DFT results

diamond-cubic Ge, substitutional B, q = -1 / r2SCAN meta-GGA / d_B–Ge (4 nearest Ge) 2.16 Å / B–Ge stretching force constant for the 4 nearest Ge neighbors 5.7 eV/Å²